First-principles data

a (001)-oriented La3GeS2 surface (space group Immm, no. 71) (thickness t = 18.8 Å) was studied in DFT (r2SCAN), where its E_surf equals 0.87 J m-2. a (110)-oriented ScPt5Zn4 surface (space group P4/mmm, no. 123) (thickness t = 8.2 Å) was studied in DFT (r2SCAN), where its E_surf equals 1.63 J m-2.